Computed values

When a surface F atom (bonded to 3 Mg; level with the surface's top heavy atom; one of 12 alike) of fluorinated MgO(111), with 13.1 bridging F per nm² is calculated with r²SCAN+rVV10, the F-Mg bond distance is 1.96 Å.